Calculated properties

Q: What does GAM give for a La4N2SSe2(010) slab (C2/m, #12) (d_slab = 4.0 Å)?
A: The CBM depth below vacuum is 2.2 eV.

Task: estimate the r2SCAN result for a LaPdNiSb2(100) slab (P4/nmm, #129) (d_slab = 4.6 Å).
Answer: density of states within about 0.2 eV of the Fermi energy 0.518 states/eV per atom